Computed values

Crystal, Symmetry, Theory, Result
Ti4IrCo, P4/mmm, PBEsol, θ_D from the mean sound velocity 434.0 K
Cd7S4Se3, R3, HSE06, calculated largest spacing between adjacent energy levels near the Fermi level 0.713 eV; calculated energy gap between occupied and unoccupied states 0.713 eV